First-principles data

lead oxalate (space group No. 2), sheet, N = 2 layers; rev-vdW-DF2; average distance from each atom to its closest neighbor 1.426 Å; out-of-plane distance between the outermost atoms 8.415 Å; average layer-to-layer distance 4.786 Å